formula	space group	case	theory	mean distance to the closest neighbouring atom [Å]	film thickness (nucleus to nucleus) [Å]	shortest interatomic distance [Å]
tetragonal Na4SnSe4	No. 114	(001) slab, 3.6 Å thin film	r2SCAN	2.695	2.421	2.578
YNiZn3	P21/m	(001) surface, 13.0 Å film	r2SCAN	2.488	11.32	2.358